DFT results

r2SCAN gives Al on the B site (Al_B) in BaIr2BP [I4mm, No. 107] (1/5 substitution) a density of states within about 0.4 eV of the Fermi level of 0.259 states/eV per atom.
LDA gives Sc2Zr2Fe2Si3Ge [Cm, No. 8] a density of states within about 0.4 eV of the Fermi level of 0.719 states/eV per atom.
r2SCAN predicts that Hf substituting for Zr in Zr4NiCu [I422] (1 in 16) has a density of states within about 0.4 eV of the Fermi level of 1.089 states/eV per atom.
PBEsol predicts that In substituting for Sn (4-fold site) in Sr2Zn4GaSn3 [P-4m2] (1 in 12) has a density of states within about 0.4 eV of the Fermi level of 0.267 states/eV per atom.
PBEsol gives a neutral P vacancy (V_P) (6-fold site) in CaRu6P4 (calcium ruthenium phosphide) [P-6m2, No. 187] (33-site supercell) a density of states within about 0.4 eV of the Fermi level of 0.731 states/eV per atom.
rMS-RPBEl gives Pb on the Zr site (Pb_Zr) in WC-type zirconium monotelluride (1/18 substitution) a density of states within about 0.4 eV of the Fermi level of 0.343 states/eV per atom.
r²SCAN+D3(BJ) gives La2Zn2AlIn intermetallic [Cm, No. 8] a density of states within about 0.4 eV of the Fermi level of 0.535 states/eV per atom and an energy of mixing from LaZnAl and LaZnIn in the C2/m structure of 5.742 meV/atom.
SOGGA gives Ga on the Al site (Ga_Al) in La4AgZn2Al intermetallic [R-3m, No. 166] (1/4 substitution) a density of states within about 0.4 eV of the Fermi level of 0.959 states/eV per atom.
r²SCAN+D3(BJ)-ATM gives PtAu2Cu3 [C2/m] a density of states within about 0.4 eV of the Fermi level of 0.285 states/eV per atom.
LDA predicts that D019 YAl3 [P63/mmc] has a density of states within about 0.4 eV of the Fermi level of 0.336 states/eV per atom.
r2SCAN gives Ga on the Al site (Ga_Al) (3-fold site) in BaSr4InAl5 intermetallic [P-6m2, No. 187] (1/20 substitution) a density of states within about 0.4 eV of the Fermi level of 0.551 states/eV per atom.
PBEsol predicts that La on the Ba site (La_Ba) in BaCu4O4 (barium copper oxide) [P4/nbm, No. 125] (1/4 substitution) has a density of states within about 0.4 eV of the Fermi level of 0.720 states/eV per atom, a net spin moment of the cell of 0.000 μB and a largest spin moment on one atom of 0.000 μB.
r²SCAN-L predicts that a neutral Ir vacancy (V_Ir) (site 2 of 2) in Ti6Ir7Al16 intermetallic [Fm-3m, No. 225] (29-site supercell) has a density of states within about 0.4 eV of the Fermi level of 0.515 states/eV per atom.
r²SCAN+rVV10 gives Cr2Co3Ir3 intermetallic [Fmmm, No. 69] (remark: doubtful) a density of states within about 0.4 eV of the Fermi level of 0.798 states/eV per atom, a spin polarisation near the Fermi level of -52.61 % and a largest spin moment on one atom of 2.805 μB.
PBEsol+U predicts that tistarite (titanium(III) oxide) has a density of states within about 0.4 eV of the Fermi level of 0.307 states/eV per atom.
r2SCAN predicts that Pd on the Rh site (Pd_Rh) in WRh3 intermetallic [P6_3/mmc, No. 194] (1/18 substitution) (remark: doubtful: the average over energy may be far from the value at the Fermi level itself, and can even change the other way) has a density of states within about 0.4 eV of the Fermi level of 0.693 states/eV per atom.
HISS gives HfWC [P31m] a density of states within about 0.4 eV of the Fermi level of 0.307 states/eV per atom.
HSE06 predicts that Al on the B site (Al_B) in Sc2Rh5GaB2 (scandium rhodium gallium boride) [P4/mbm, No. 127] (1/8 substitution) has a density of states within about 0.4 eV of the Fermi level of 0.202 states/eV per atom.
PBEsol gives BaLaMn2S5 (barium lanthanum manganese sulfide) [P4/mmm, No. 123] (remark: not the ground state) a density of states within about 0.4 eV of the Fermi level of 0.351 states/eV per atom, a spin polarisation near the Fermi level of -10.74 % and a largest spin moment on one atom of 3.629 μB.
GAM gives Au3In3S3TeSe2 [Cm, No. 8] (remark: doubtful: this method may have relaxed the cell to another structure than the given one) a density of states within about 0.4 eV of the Fermi level of 0.256 states/eV per atom and an energy of mixing from AuInSTe and AuInSSe in the R3m structure of -1.988 meV/atom.
PBEsol predicts that MgZr4Zn [P4/mmm] has a density of states within about 0.4 eV of the Fermi level of 0.972 states/eV per atom.
LDA gives a neutral C interstitial in Zr4C3Si [P63/mmc] (64-atom cell) a density of states within about 0.4 eV of the Fermi level of 0.242 states/eV per atom.
OFR2 gives Sn on the Pt site (Sn_Pt) in damiaoite (PtIn2) (1/8 substitution) a density of states within about 0.4 eV of the Fermi level of 0.368 states/eV per atom.
r2SCAN gives Hf5CdSi4 (hafnium cadmium silicide) [P4/m, No. 83] (middle pair) a density of states within about 0.4 eV of the Fermi level of 0.385 states/eV per atom.
HSE06 gives Al on the Ge site (Al_Ge) in Ca3PdGa3Ge2 (calcium palladium gallium germanide) [P31m, No. 157] (1/6 substitution) a density of states within about 0.4 eV of the Fermi level of 0.312 states/eV per atom.
r2SCAN gives MgAg8Sn2 [P-1] a density of states within about 0.4 eV of the Fermi level of 0.272 states/eV per atom.
HSE06 predicts that a neutral O interstitial in MgRuAs [Pnma] (24-atom cell) has a density of states within about 0.4 eV of the Fermi level of 0.309 states/eV per atom.
r2SCAN predicts that In substituting for Mg (site 1 of 3) in Mg5YAg6 [P2/m] (20% In) has a density of states within about 0.4 eV of the Fermi level of 0.262 states/eV per atom.
r²SCAN+D3(BJ) predicts that Cl on the O site (Cl_O) (6-fold site) in Sr6NbO8 (strontium niobium oxide) [I4/mmm, No. 139] (1/16 substitution) has a density of states within about 0.4 eV of the Fermi level of 0.438 states/eV per atom.
HSE12s predicts that a neutral Zr-on-Mo antisite in HfZrMoN3 [P63mc] (48-atom cell) has a density of states within about 0.4 eV of the Fermi level of 0.363 states/eV per atom.
MS1 gives Ni3CuO (nickel copper oxide) [Pm-3m, No. 221] a density of states within about 0.4 eV of the Fermi level of 1.175 states/eV per atom.
PBEsol+SOC predicts that LaNi9In2 intermetallic [P4/mbm, No. 127] has a density of states within about 0.4 eV of the Fermi level of 1.280 states/eV per atom, a largest spin moment on one atom of 0.191 μB and a largest orbital moment on one atom, in size of 0.021 μB.